Compound; Space group; System; Method; Result
AgRhMg2 (111) surface; Fm-3m, No. 225; -; DFT (PBEsol); surface energy 1.30 J/m²
pyrite-type zinc diselenide; -; temperature: 900, bands: hse06, carriers: electrons, doping: 19; r2SCAN's bands fitted to HSE06's (with spin-orbit coupling); band gap of the bands used, in HSE06 with spin-orbit coupling 1.64 eV